Mg12Zn3TcTe16 (I-43m) by r2SCAN+rVV10 (remark: the magnetic order is undecided) => net moment 0.16 μB per atom
C2Ge2Ta3 (R-3m) by r2SCAN meta-GGA => net moment 0.00 μB per atom